Calculated properties

chromium vanadium nitride Cr4VN3 in P6_3/mmc by r²SCAN (remark: doubtful) => density of states within about 0.4 eV of the Fermi level 0.526 states/eV per atom, spin polarisation near the Fermi level 11.88 %, largest spin moment on one atom 2.843 μB
hafnium telluride HfTe5 in Cmcm, on the lattice of CrTe5 by r²SCAN => density of states within about 0.4 eV of the Fermi level 0.147 states/eV per atom
ZrMnPt2 intermetallic in Pmmm, +1% biaxial strain in the (001) plane, other dimensions held by GGA-PBEsol (remark: not the ground state) => density of states within about 0.4 eV of the Fermi level 0.857 states/eV per atom, largest spin moment on one atom 2.809 μB, energy relative to the unstrained cell 3.590 meV/atom, mean in-plane stress, positive in tension 3.733 GPa
hafnium zirconium niobium sulfide Hf2ZrNbS8 in P3m1, at 8 GPa by optPBE-vdW => density of states within about 0.4 eV of the Fermi level 0.242 states/eV per atom
MnFe4Pt2Ni intermetallic in Pm by GGA-PBEsol (remark: doubtful: it relaxed to a cell whose proportions differ from the given one's by over 8%) => density of states within about 0.4 eV of the Fermi level 1.142 states/eV per atom, spin polarisation near the Fermi level -9.90 %, largest spin moment on one atom 2.934 μB, energy relative to the Pmmm order 105.9 meV/atom
CoRu5Sn6 intermetallic in C2/m by BEEF-vdW => density of states within about 0.4 eV of the Fermi level 1.016 states/eV per atom, spin polarisation near the Fermi level -31.35 %, largest spin moment on one atom 1.338 μB
hafnium niobium tungsten carbide Hf2Nb2WC5 in R3m, R3m order with 10% unlike pairs by r²SCAN+SOC => density of states within about 0.4 eV of the Fermi level 0.295 states/eV per atom
CrPt intermetallic in P4/mmm, -2% uniaxial strain along [001] by r²SCAN => density of states within about 0.4 eV of the Fermi level 1.152 states/eV per atom, largest spin moment on one atom 3.118 μB, energy relative to the unstrained cell 4.090 meV/atom, uniaxial stress, positive in tension -4.198 GPa [observed: unstrained CrPt (CuAu (L1_0) type, P4/mmm): ordered moment 2.24 μB (for Cr, 298 K, neutron diffraction)]
magnesium cobalt copper nitride Mg2CoCuN2 in Pmmm by vdW-DF2 => density of states within about 0.4 eV of the Fermi level 0.326 states/eV per atom, largest spin moment on one atom 1.033 μB
gold tin antimonide Au2SnSb in P4/mmm by GGA-PBEsol (remark: doubtful: the k-mesh, or the interpolation on it, may be too coarse) => density of states within about 0.4 eV of the Fermi level 0.438 states/eV per atom, energy relative to the R-3m order 3.314 meV/atom
LaCuSb2O7Cl in P4/mmm, at 3 GPa by GGA-PBEsol (remark: doubtful: the average over energy may be far from the value at the Fermi level itself, and can even change the other way) => density of states within about 0.4 eV of the Fermi level 0.479 states/eV per atom
PtIn2 intermetallic in I4/mcm, on the lattice of RhIn2 by r²SCAN+rVV10 => density of states within about 0.4 eV of the Fermi level 0.428 states/eV per atom
Ag2Cu4Pd3Sn3 intermetallic in P3m1, on the lattice of Ag2Cu4Ni3Sn3 by r²SCAN => density of states within about 0.4 eV of the Fermi level 0.273 states/eV per atom
Ta11Cr intermetallic in Cmmm, -0.8% biaxial strain in the (100) plane by GGA-PBEsol => density of states within about 0.4 eV of the Fermi level 1.242 states/eV per atom, energy relative to the unstrained cell 2.116 meV/atom, mean in-plane stress, positive in tension -2.246 GPa
Ir2Ga5 intermetallic in C2/c, -1% uniaxial strain along [010] by HSE => density of states within about 0.4 eV of the Fermi level 0.134 states/eV per atom, energy relative to the unstrained cell 1.002 meV/atom, uniaxial stress, positive in tension -1.960 GPa
C20H12N4NiS8 in P-1, at 4 GPa by DFT-LDA => density of states within about 0.4 eV of the Fermi level 0.103 states/eV per atom, largest spin moment on one atom 0.000 μB